DFT results

crystal, symmetry, functional, result
PdCoP2O7, C2, r²SCAN+U, number of electrons in occupied 2p states per O atom 5.0; occupied O 2p band centre relative to the VBM -4.49 eV
Ga4RuCo3, Pmmm, r2SCAN meta-GGA, number of electrons in occupied 3d states per Co atom 8.0; barycentre of the filled part of the Co 3d band referenced to the Fermi energy -1.76 eV; number of electrons in occupied 4d states per Ru atom 7.6; barycentre of the filled part of the Ru 4d band referenced to the Fermi energy -2.49 eV; number of electrons in occupied 4s states per Ga atom 1.0; barycentre of the filled part of the Ga 4s band referenced to the Fermi energy -7.73 eV
ZnO, Pm-3n, r2SCAN meta-GGA, number of electrons in occupied 3d states per Zn atom 9.9; occupied Zn 3d band centre relative to the VBM -4.64 eV; number of electrons in occupied 2p states per O atom 5.4; occupied O 2p band centre relative to the VBM -3.01 eV
ZrAg2Rb2S4, C222, r²SCAN+rVV10, number of electrons in occupied 4p states per Rb atom 6.0; occupied Rb 4p band centre relative to the VBM -10.74 eV; number of electrons in occupied 4d states per Ag atom 9.8; occupied Ag 4d band centre relative to the VBM -3.43 eV; number of electrons in occupied 4d states per Zr atom 2.9; number of electrons in occupied 3p states per S atom 4.9
Al3Ni12Ge, P4/mmm, r2SCAN meta-GGA, number of electrons in occupied 4p states per Ge atom 3.0; barycentre of the filled part of the Ge 4p band referenced to the Fermi energy -4.99 eV
C4H8AgFN8, P-1, r²SCAN+rVV10, number of electrons in occupied 4d states per Ag atom 9.8; occupied Ag 4d band centre relative to the VBM -1.94 eV; number of electrons in occupied 2p states per C atom 2.0; occupied C 2p band centre relative to the VBM -5.96 eV; number of electrons in occupied 2p states per N atom 4.0; occupied N 2p band centre relative to the VBM -4.85 eV
Rh5In4Sn, P4/mmm, r2SCAN meta-GGA, number of electrons in occupied 5s states per Sn atom 1.2; barycentre of the filled part of the Sn 5s band referenced to the Fermi energy -8.91 eV; number of electrons in occupied 5p states per Sn atom 2.5; barycentre of the filled part of the Sn 5p band referenced to the Fermi energy -4.80 eV
AgYCl4, P2/m, r²SCAN+rVV10, number of electrons in occupied 4d states per Ag atom 9.9; occupied Ag 4d band centre relative to the VBM -1.79 eV; number of electrons in occupied 4d states per Y atom 1.6; number of electrons in occupied 3p states per Cl atom 5.5; occupied Cl 3p band centre relative to the VBM -3.05 eV
Pd4Ni3, C2/m, r2SCAN meta-GGA, number of electrons in occupied 3d states per Ni atom 8.7; barycentre of the filled part of the Ni 3d band referenced to the Fermi energy -2.04 eV; number of electrons in occupied 4d states per Pd atom 9.3; barycentre of the filled part of the Pd 4d band referenced to the Fermi energy -3.05 eV
La2Al2Sn, Cmcm, r2SCAN meta-GGA, number of electrons in occupied 5s states per Sn atom 1.3; barycentre of the filled part of the Sn 5s band referenced to the Fermi energy -7.50 eV; number of electrons in occupied 5p states per Sn atom 2.9; barycentre of the filled part of the Sn 5p band referenced to the Fermi energy -2.08 eV
Hf2Se3, C2/c, r2SCAN meta-GGA, number of electrons in occupied 5d states per Hf atom 3.0; number of electrons in occupied 4p states per Se atom 4.5; barycentre of the filled part of the Se 4p band referenced to the Fermi energy -4.60 eV
TaY3O7, P-1, r2SCAN meta-GGA, number of electrons in occupied 4d states per Y atom 1.1; occupied Y 4d band centre relative to the VBM -2.32 eV; number of electrons in occupied 5d states per Ta atom 2.3; occupied Ta 5d band centre relative to the VBM -3.74 eV; number of electrons in occupied 2p states per O atom 4.9; occupied O 2p band centre relative to the VBM -1.91 eV